When MgZn₃O₄ (Cm) is calculated with r2SCAN, the largest longitudinal component of the piezoelectric stress tensor in any direction is 1.36 C/m², the largest longitudinal piezoelectric modulus d is 13.4 pC/N, the max. shear d coefficient is 17.8 pC/N, the magnitude of the hydrostatic piezoelectric strain constant is 0.8 pC/N, the longitudinal g_max is 131 mV m/N and the (k_t²)_max is 10.7 %. We ran r2SCAN on Al₂SiO₅ (Pnnm) (at 300 K) and found that its third-order anharmonic force in classically sampled thermal configurations as a percent of the harmonic force is 12, its 100 × τ_4ph⁻¹/τ_total⁻¹ for heat-carrying modes is 7 and its percentage of κ_lat carried by phonon coherences is 7. When GaSeS (P1) is calculated with r2SCAN+rVV10, the spontaneous polarization is 72.1 μC/cm2, the upper bound on the polarization switching barrier is 186 meV per atom, the polar double-well depth (upper bound) is 21.4 meV per atom, the upper limit of the intrinsic coercive field is 73.3 MV/cm and the energy of the nonpolar reference structure relative to the polar phase is 21.4 meV per atom. We ran HSE06 on Li₃TbBi₂ (P3̄m1) and found that its intrinsic Seebeck coefficient at room temperature is 16 μV/K, its intrinsic Seebeck coefficient at 600 K is 5 μV/K and its intrinsic Seebeck coefficient at 900 K is -2 μV/K. When Sr3Ga2N4 (C2/c) is calculated with r2SCAN, the vibrational contribution to the free energy at 50 K is 52 meV per atom, the vibrational contribution to the free energy at 100 K is 50 meV per atom, the vibrational contribution to the free energy at 200 K is 38 meV per atom, the vibrational contribution to the free energy at 298 K is 17 meV per atom, the vibrational contribution to the free energy at 600 K is -87 meV per atom and the vibrational contribution to the free energy at 1000 K is -281 meV per atom. When InPS₄ (I4̄) is calculated with r2SCAN, the averaged LO-phonon energy E_LO is 29 meV. We ran r2SCAN on Rb2PdF4 (P4/mmm) (at 300 K) and found that its phonon frequency at which cumulative κ_lat reaches 50% of the total is 36 cm^-1 and its phonon frequency at which cumulative κ_lat reaches 90% of the total is 102 cm^-1. We ran r2SCAN + SOC on valence-band holes in BiNb₃O₉ (P2₁/m) and found that its thermoelectric power at room temperature and a carrier density of 1e+18 cm⁻³ is 658 μV/K, its thermoelectric power at room temperature and a carrier density of 1e+19 cm⁻³ is 460 μV/K, its thermoelectric power at room temperature and a carrier density of 1e+20 cm⁻³ is 265 μV/K and its thermoelectric power at room temperature and a carrier density of 1e+21 cm⁻³ is 92 μV/K.